First-principles data

crystal, symmetry, case, functional, relative area of the {011} form in the equilibrium morphology [%]
La3CBi, No. 62, face: (0 1 1), r2SCAN, 8